Computed values

We ran rev-vdW-DF2 on RuO(C₂H₄)F₃* → RuOF₃* + C₂H₄* on Ru(0001) (remark: this method puts whole depositions too far uphill) and found that its energy of reaction with all species adsorbed separately is -0.43 eV. We ran PBEsol (partly with r²SCAN force constants) + T-matrix on substitutional W on the Al site in alpha-Al₂O₃ [R3̄c] (net charge +3 e) (remark: not checked against measurements; the defect's scattering is probably a little low; a weak resonance can come from the cell's size) and found that its ν_res for phonon scattering is 3.3 THz. We ran r²SCAN molecular dynamics on one impact of a neutral 25 eV Ar atom on bare Cu(111) surface (incidence: normal, aim offset: 0.1 Å from the highest Cu, impact parameters: 0.10 Å (Cu, top) and 1.36 Å (Cu, 2.1 Å below top), slab: 0 K, depth origin: highest host atom (negative = above)) (remark: one trajectory, not a mean) and found that its ΔPE at 46.7 fs is 11.19 eV, its ΔPE at 62.3 fs is 7.32 eV, its ΔPE at 78.6 fs is 11.49 eV, its ΔPE at 94.9 fs is 11.00 eV, its ΔPE at 135.6 fs is 13.82 eV and its ΔPE at 176.7 fs is 11.00 eV. When the surface reaction MoOBr₃(ads) → MoBr₃(ads) + O(ads) on the Mo/N-terminated (001) plane of β-Mo₂N is calculated with rev-vdW-DF2 (remark: this method missed its lab check; a much lower path may exist; a reactant or product has no intact minimum), the activation barrier relative to the adsorbed reactant is 1.39 eV. We ran optB86b-vdW on r²SCAN geometries on Ru diffusion by exchange with a vacancy in TiN [Fm3̄m] (on the N sublattice, in a pair with one N vacancy) (remark: not checked against measurements; activation energies built on it missed their lab check) and found that its migration energy for three-dimensional diffusion is 2.77 eV and its highest saddle-point energy for solute jumps, relative to the most stable solute–vacancy pair is 0.58 eV. We ran DD-r²SCAN on an interstitial H atom in monoclinic ZrO₂ [P2₁/c] (global-minimum configuration found for each charge state) (remark: not checked against measurements) and found that its defect relaxation volume in charge state +1 at E_F = E_VBM is -0.8 Å3, its relaxation volume of the defect with charge +1, electron chemical potential at the CBM is -0.5 Å3, its sensitivity of the defect formation energy to biaxial tensile strain in the (001) plane, charge state +1, electron chemical potential at the VBM is -31 meV/% and its strain derivative of the defect formation energy under uniaxial tension along [100], charge state +1, Fermi level at the VBM is 34 meV/%. When interstitial H (charge 0; as H on metal; nearest metals Zn at 1.7 Å, In at 2.2 Å, In at 2.8 Å, In at 3.0 Å and Ga at 3.2 Å) in a-In–Ga–Zn–O with cation ratio In:Ga:Zn = 10:1:1 is calculated with DFT-r2SCAN (remark: not checked against measurements; a learned potential made the glass; the structure isn't a minimum in HSE06; this form is never the stable one in HSE06), the rms width of the whole ESR spectrum from In, Ga and H hyperfine coupling is 20.5 mT, the root-mean-square width of the entire electron spin resonance spectrum arising from indium, gallium and hydrogen hyperfine interactions (neglecting the nucleus that broadens it most) is 15.0 mT and the spin participation number divided by the number of atoms in the cell (N ≈ 180) is 0.039. When cubic Ti₂C (r2SCAN-optimized geometry) is calculated with LAK, the Fermi velocity averaged over the Fermi surface is 3.59 ×10⁵ m/s.